DFT results

compound; case; functional; mean distance to the nearest neighbour [Å]; height between the outermost atoms [Å]; distance from a replaced site to the nearest atom of the rest of the film [Å]
CoRh2Te4; (001)-oriented slab, thickness: approx. 12 Å, indexing: ordered cell, substitution: S for outermost Te; PBEsol; 2.394; 9.964; 2.142